First-principles data

When an O atom (bonded to 2 In, 1 Ga and 1 Zn; to 1 In, 1 Ga and 1 Zn without the defect; 2.89 Å from the defect) at interstitial H (charge -1; as H on metal; nearest metals Zn at 1.6 Å, Zn at 1.7 Å, Zn at 2.5 Å, Zn at 2.9 Å and Zn at 3.1 Å) in InGaZnO₄ (amorphous, low density, 5.53 g/cm³) is calculated with LAK on r2SCAN geometries (remark: such values missed their lab check; a learned potential made the glass; usually not the lowest form at this charge; includes a lasting rearrangement of the glass), the nuclear quadrupole coupling constant C_Q of ¹⁷O is 2.47 MHz.